- cubic Pb2ScBiO6 [Fm-3m, No. 225]: DFT (r2SCAN) conduction-band effective mass 0.44 m0
- orthorhombic CClN [Imm2, No. 44]: GLLB-SC conduction-band effective mass 1.38 m0
- monoclinic ordered Ti0.5Zr0.5O2 [C2/m, No. 12], -1.5% strain applied along the [001] axis: DFT (r2SCAN) (remark: doubtful) conduction-band effective mass 3.70 m0
- orthorhombic Ag2MgI4 [Cmmm, No. 65]: optB88-vdW conduction-band effective mass 0.26 m0
- rhombohedral PbTaNbV2O11 [R3m, No. 160]: TASK conduction-band effective mass 1.03 m0
- monoclinic La2C2P4ClF [Pm, No. 6]: N12 (remark: doubtful: the gap is so narrow that the bands may be inverted) conduction-band effective mass 0.68 m0
- LaSnTe3 [P-31m]: rev-vdW-DF2 conduction-band effective mass 0.48 m0
- monoclinic La3NOS2 [C2/m, No. 12]: DFT-PBEsol conduction-band effective mass 0.97 m0
- TlNiRhCl6 [P-31m]: r2SCAN+rVV10 (remark: doubtful) conduction-band effective mass 5.65 m0
- rhombohedral BaBi2O4 [R-3m, No. 166]: rev-vdW-DF2 conduction-band effective mass 2.70 m0
- triclinic ZnInGaSe3Te [P1, No. 1], -2.4% strain applied along the [100] axis: PBEsol+D3(BJ) conduction-band effective mass 0.13 m0
- LuAlH6 [R-3m]: DFT (LDA) conduction-band effective mass 0.26 m0
- rhombohedral MgAl2S4 [R-3m, No. 166]: DFT-PBEsol conduction-band effective mass 0.46 m0
- Ge2N2O [Imm2], +1% biaxial strain in the (100) plane: DFT-PBEsol conduction-band effective mass 0.33 m0
- trigonal CaSn2Te3 [P-3m1, No. 164]: DFT-PBEsol conduction-band effective mass 0.15 m0
- monoclinic C4H4N8 [P21/c, No. 14], at 4 gigapascals: TASK conduction-band effective mass 1.38 m0